DFT results

GGA-PBEsol run on FeIr2Ni [P4/mmm] finished: magnetization M = 0.8 μ_B/atom
PBE+U run on tetragonal Cu2GdP2 [P4/nmm] finished: average volume per atom = 16 A^3/atom